Simulation summary

r2SCAN gives AlN in P6₃mc (hexagonal wurtzite, tensile loading parallel to [21̄1̄0], cell otherwise free to deform) a stored elastic energy at 15% elongation of 187.9 meV atom⁻¹, a stored elastic energy at 16.5% elongation of 218.5 meV atom⁻¹, a stored elastic energy at 17% elongation of 230.6 meV atom⁻¹, a stored elastic energy at 17.5% elongation of 240.5 meV atom⁻¹ and a stored elastic energy at 17.8% elongation of 247.0 meV atom⁻¹.